Compound, Case, Functional, Remark, ¹⁷O quadrupole coupling constant (C_Q) [MHz], EFG asymmetry parameter η
low-density amorphous structure of InGaZnO4 at 5.24 grams per cubic centimetre, "O atom (bonded to 2 In and 1 Ga; 2.99 Å from the defect) at an O vacancy (charge 0; the missing O was bonded to 2 In and 2 Zn; nearest metals In at 1.5 Å, Zn at 2.3 Å, In at 2.3 Å, Zn at 3.3 Å and Ga at 3.4 Å)", r2SCAN, such values missed their lab check; a learned potential made the glass, 5.34, 0.57